Computed values

Crystal	Case	Functional	Remark	Result
clean cobalt (0001) surface	reaction Zr(NMe2)4 → C8H23N4Zr* + H* (by C-H scission; Zr(NMe2)4 = tetrakis(dimethylamido)zirconium), in-plane cell area 0.84 nm²	r2SCAN+rVV10	crowded by its periodic images	q_B(reacting C, TS) from Bader charge analysis 0.32 e; q_B(reacting H, TS) from Bader charge analysis -0.16 e
free-standing (101) slab of polar orthorhombic (Pca21) ZrO₂ with 6 cation layers	c-axis polarization, per 37 Å² cell: 1 extra F⁻ on the positive side, 1 F in place of O on the negative side	PBEsol on r2SCAN+rVV10 geometries	not checked against measurements	surface energy per unit area (mean of both faces, relative to the crystal and free HF and H2O at 0 K) 0.95 J/m²; total energy referenced to the monoclinic (P21/c) bulk crystal and isolated HF and H₂O at T = 0 K 420.8 meV per cation; polymorph energy of the bulk from which the slab was cut, measured from the monoclinic (P21/c) bulk 52.3 meV per cation; formation energy per surface charge pair from the bare film and HF, with H₂O as byproduct (negative values are favorable) -3.448 eV; E_vac(P+ face) − E_vac(P− face) -0.73 eV